DFT results

Task: estimate the HSE06 + spin-orbit coupling result for conduction-band electrons in cubic antiperovskite Sr3PbO.
Answer: absolute Seebeck coefficient S(T = 300 K) at doping level N = 1e+18 cm⁻³ -25 μV/K, absolute Seebeck coefficient S(T = 300 K) at doping level N = 1e+19 cm⁻³ -152 μV/K and absolute Seebeck coefficient S(T = 300 K) at doping level N = 1e+20 cm⁻³ -60 μV/K

Task: estimate the HSE06 + spin-orbit coupling result for holes in CaTa2O6 in Pm-3.
Answer: absolute Seebeck coefficient S(T = 300 K) at doping level N = 1e+18 cm⁻³ 750 μV/K, absolute Seebeck coefficient S(T = 300 K) at doping level N = 1e+19 cm⁻³ 552 μV/K, absolute Seebeck coefficient S(T = 300 K) at doping level N = 1e+20 cm⁻³ 355 μV/K and absolute Seebeck coefficient S(T = 300 K) at doping level N = 1e+21 cm⁻³ 167 μV/K

Task: estimate the HSE06 + spin-orbit coupling result for electrons in C6H8AgN3O2 in P21.
Answer: absolute Seebeck coefficient S(T = 300 K) at doping level N = 1e+18 cm⁻³ -646 μV/K, absolute Seebeck coefficient S(T = 300 K) at doping level N = 1e+19 cm⁻³ -448 μV/K, absolute Seebeck coefficient S(T = 300 K) at doping level N = 1e+20 cm⁻³ -250 μV/K and absolute Seebeck coefficient S(T = 300 K) at doping level N = 1e+21 cm⁻³ -68 μV/K

Q: What does HSE06 + spin-orbit coupling give for holes in AgBi3O2(PO4)2 in P1?
A: The absolute Seebeck coefficient S(T = 300 K) at doping level N = 1e+18 cm⁻³ is 659 μV/K, the absolute Seebeck coefficient S(T = 300 K) at doping level N = 1e+19 cm⁻³ is 461 μV/K, the absolute Seebeck coefficient S(T = 300 K) at doping level N = 1e+20 cm⁻³ is 268 μV/K and the absolute Seebeck coefficient S(T = 300 K) at doping level N = 1e+21 cm⁻³ is 98 μV/K.

Q: What does HSE06 + spin-orbit coupling give for positive charge carriers (holes) in Pb2PdCl6 in P2_1/c?
A: The absolute Seebeck coefficient S(T = 300 K) at doping level N = 1e+18 cm⁻³ is 650 μV/K, the absolute Seebeck coefficient S(T = 300 K) at doping level N = 1e+19 cm⁻³ is 452 μV/K, the absolute Seebeck coefficient S(T = 300 K) at doping level N = 1e+20 cm⁻³ is 256 μV/K and the absolute Seebeck coefficient S(T = 300 K) at doping level N = 1e+21 cm⁻³ is 82 μV/K.

Task: estimate the HSE06 + spin-orbit coupling result for conduction-band electrons in ThGeS in I4/mmm.
Answer: absolute Seebeck coefficient S(T = 300 K) at doping level N = 1e+18 cm⁻³ 34 μV/K, absolute Seebeck coefficient S(T = 300 K) at doping level N = 1e+19 cm⁻³ 34 μV/K, absolute Seebeck coefficient S(T = 300 K) at doping level N = 1e+20 cm⁻³ 38 μV/K and absolute Seebeck coefficient S(T = 300 K) at doping level N = 1e+21 cm⁻³ 56 μV/K

Task: estimate the HSE06 result for positive charge carriers (holes) in Pr2Ti2O5S2 in I4/mmm.
Answer: absolute Seebeck coefficient S(T = 300 K) at doping level N = 1e+18 cm⁻³ 558 μV/K, absolute Seebeck coefficient S(T = 300 K) at doping level N = 1e+19 cm⁻³ 360 μV/K, absolute Seebeck coefficient S(T = 300 K) at doping level N = 1e+20 cm⁻³ 163 μV/K and absolute Seebeck coefficient S(T = 300 K) at doping level N = 1e+21 cm⁻³ 41 μV/K

Q: What does r2SCAN + spin-orbit coupling give for positive charge carriers (holes) in chalcopyrite silver gallium telluride (remark: The undoped crystal's own electrons and holes change the coefficient by 10 μV/K or more up to 10¹⁸ per cm³ at 900 K, and the second set's often at heavier doping and lower temperature too. Those values hang on the gap, and on giving electrons and holes the same relaxation time. r2SCAN usually makes a gap too narrow. HSE06 gives these bands a gap of 1.05 eV)?
A: The absolute Seebeck coefficient S(T = 300 K) at doping level N = 1e+18 cm⁻³ is 370 μV/K, the absolute Seebeck coefficient S(T = 300 K) at doping level N = 1e+19 cm⁻³ is 199 μV/K, the absolute Seebeck coefficient S(T = 300 K) at doping level N = 1e+20 cm⁻³ is 94 μV/K and the absolute Seebeck coefficient S(T = 300 K) at doping level N = 1e+21 cm⁻³ is 31 μV/K.

Q: What does r2SCAN + spin-orbit coupling give for conduction-band electrons in Ca5SnTe6 in C2/m?
A: The absolute Seebeck coefficient S(T = 300 K) at doping level N = 1e+18 cm⁻³ is -495 μV/K, the absolute Seebeck coefficient S(T = 300 K) at doping level N = 1e+19 cm⁻³ is -300 μV/K, the absolute Seebeck coefficient S(T = 300 K) at doping level N = 1e+20 cm⁻³ is -125 μV/K and the absolute Seebeck coefficient S(T = 300 K) at doping level N = 1e+21 cm⁻³ is -26 μV/K.

Task: estimate the r2SCAN + spin-orbit coupling result for conduction-band electrons in BeCdSn2P4 in I-4.
Answer: absolute Seebeck coefficient S(T = 300 K) at doping level N = 1e+18 cm⁻³ -410 μV/K, absolute Seebeck coefficient S(T = 300 K) at doping level N = 1e+19 cm⁻³ -220 μV/K, absolute Seebeck coefficient S(T = 300 K) at doping level N = 1e+20 cm⁻³ -79 μV/K and absolute Seebeck coefficient S(T = 300 K) at doping level N = 1e+21 cm⁻³ -51 μV/K

Task: estimate the HSE06 + spin-orbit coupling result for conduction-band electrons in Ba2GaHP4O14 in P-1.
Answer: absolute Seebeck coefficient S(T = 300 K) at doping level N = 1e+18 cm⁻³ -402 μV/K, absolute Seebeck coefficient S(T = 300 K) at doping level N = 1e+19 cm⁻³ -212 μV/K and absolute Seebeck coefficient S(T = 300 K) at doping level N = 1e+20 cm⁻³ -68 μV/K

Task: estimate the HSE06 + spin-orbit coupling result for positive charge carriers (holes) in Mg3Nb2O8 in Cmce (remark: The holes are so heavy that they may hop rather than move in bands, which the calculation assumes).
Answer: absolute Seebeck coefficient S(T = 300 K) at doping level N = 1e+18 cm⁻³ 729 μV/K, absolute Seebeck coefficient S(T = 300 K) at doping level N = 1e+19 cm⁻³ 531 μV/K, absolute Seebeck coefficient S(T = 300 K) at doping level N = 1e+20 cm⁻³ 334 μV/K and absolute Seebeck coefficient S(T = 300 K) at doping level N = 1e+21 cm⁻³ 148 μV/K